{"compound": "K4PtP2", "space_group": "R-3m", "method": "HISS", "density of states within about 0.4 eV of the Fermi energy [states/eV per atom]": 0.606}
{"compound": "In5AsSb4", "space_group": "C2/m", "system": "neutral Sb vacancy (site 2 of 2), 30-atom cell", "method": "PBEsol", "density of states within about 0.4 eV of the Fermi energy [states/eV per atom]": 0.522}